Computed values

At the GGA-PBE level, rhombohedral ordered RuGe0.25Sn0.75 [#146] shows a calculated energy gap of 0.00 eV.

According to GGA-PBE, monoclinic MgCoO2 [#8] ((100) plane strained biaxially by +1%) has a largest single-site spin moment (m_max) of 2.369 μB, an E_strain of 1.111 meV/atom and a mean in-plane normal stress in the tension-positive convention of 1.634 GPa.

According to GGA-PBE, ScIr6AsP3 [P-6] has a ΔEf of -0.52 eV/atom.

At the PET-OMAD-S (machine-learned potential) level, orthorhombic HfTa3Si4 [#47] shows a lowest zone-center optical phonon frequency (negative if imaginary) of -88.78 cm⁻¹.

At the GGA-PBE level, tetragonal EuGa4 [#139] (+4.5% equibiaxial strain in (001), other strain components zero) shows a largest single-site spin moment (m_max) of 6.583 μB, an E_strain of 25.07 meV/atom and a mean in-plane normal stress in the tension-positive convention of 3.992 GPa.

According to GGA-PBEsol, tetragonal Ba8As4OH2 [#139] has an elastic constant C33 of 83.00 GPa, an elastic constant C44 of 13.57 GPa, a Poisson's ratio (Voigt–Reuss–Hill average) of 0.283, a longitudinal wave speed cL in a polycrystal of 3.550 km s⁻¹, a vt (polycrystal) of 1.953 km s⁻¹ and an elastic-constant Debye temperature TD of 209.2 K.

According to SCAN, tetragonal Sn2PbSi5 [#111] has a calculated minimum direct band gap of 0.243 eV.

At the PBE+D3(BJ) level, trigonal InGa3Se2S2 [#156] (P = 1 GPa) shows an average volume per atom of 23.6 Å3/atom.

According to GGA-PBE, tetragonal MgLu2O4 [#139] has a harmonic mean of the directional hole effective masses of 1.292 m0.

At the PET-OMat-S (machine-learned potential) level, FeCo3PtNi3 [P4mm] shows a ΔEf of -0.05 eV/atom.

According to GGA-PBEsol, Fe2Pt3Ni3 [P4mm] has an average volume per atom of 12.6 Å3/atom.

At the GGA-PBE level, trigonal W2MoTaN4 [#156] (-2.4% [1-100] uniaxial strain) shows an average volume per atom of 10.2 Å3/atom.